At the DFT (LDA) level, the (001) surface of TiB [Pnma] (9.0 Å film) shows a surface energy of 3.56 J/m2.
At the DFT-PBEsol level, the (0001) surface of Ni3Sn [P63/mmc] (4.3 Å film) (remark: doubtful: it includes the strain energy of another functional's geometry) shows a surface energy of 1.68 J/m2.
At the DFT-r2SCAN level, the (100) facet of Ag1 Al2 Cu1 [No. 44] (7.3 Å film) (remark: doubtful: it includes the strain energy of another functional's geometry) shows a surface energy of 1.03 J/m2.
According to PET-OMAD-S (machine-learned potential), the (0001) facet of Al3 Cu2 [No. 164] (5.1 Å film) has a surface energy of 1.21 J/m2.
Measurements on SiO2 (phase not stated) find a mean surface energy of 0.307 J/m² (silica). At the DFT (LDA) level, the (001) facet of low cristobalite (SiO2) (6.9 Å film) shows a surface energy of 2.27 J/m2.
According to MACE-MPA-0 (machine-learned potential), the (010) surface of Cd3ZnO4 [C2/m] (8.2 Å film) has a surface energy of 1.05 J/m2.
According to PBE+D3(BJ), the (110) facet of rock-salt AlN (7.2 Å film) (remark: doubtful: it includes the strain energy of another functional's geometry) has a surface energy of 3.87 J/m2.
According to EAM (force field), the (110) surface of CoPt2Cu [Pmmm] (4.3 Å film) (remark: doubtful) has a surface energy of 2.34 J/m2.
At the DFT-r2SCAN level, the (11-20) facet of Ag1 Br1 Ga1 N1 [No. 160] (10.0 Å film) shows a surface energy of 0.27 J/m2.
According to PET-MAD-S 1.6 (machine-learned potential), the (0001) facet of Ti1 W2 [No. 164] (13.7 Å film) has a surface energy of 4.04 J/m2.
At the WC level, the (010) facet of ordered Cd0.75Zn0.25S0.25Se0.75 [No. 8] (8.3 Å film) (remark: doubtful: it includes the strain energy of another functional's geometry) shows a surface energy of 0.31 J/m2.
At the SevenNet-0 (machine-learned potential) level, the (100) surface of RuO2 [P42/mnm] (4.5 Å film) shows a surface energy of 1.30 J/m2.